DFT results

* Sr2FeScO5 (space group P21/c): r2SCAN+U mass density 4.64 g/cm^3, energy above the convex hull of competing phases 32 meV/atom